Calculated properties

diamond (C), substitutional copper atom, q = -1, 2S = 2, no scattering by free electrons or holes / PBEsol (partly with r2SCAN force constants) + T-matrix and Boltzmann transport (remark: the same calculation in r2SCAN missed its lab check on dopants that give free carriers; leaves out scattering by the defect's spin or reorientation; rough, as its spin state depends on the k-points) / threshold defect concentration (lowering the lattice thermal conductivity at 300 K by 10%) 7.5e+17 cm⁻³ / threshold defect concentration (lowering the lattice thermal conductivity at 300 K by 50%) 1.3e+19 cm⁻³
free-standing ZrO<sub>2</sub> slab (parent phase: tetragonal P42/nmc, orientation: (101), cation layers: 6), Miller indices referred to a 3.6 × 3.6 × 5.2 Å cell, clean surface / one-shot HSE06 on r2SCAN+rVV10 orbitals and geometries (remark: not checked against measurements; the k-mesh can miss a band edge) / ionisation energy (mean of both faces) 7.88 eV / electron affinity (mean of both faces) 2.45 eV / calculated band gap (counting any surface states) 5.44 eV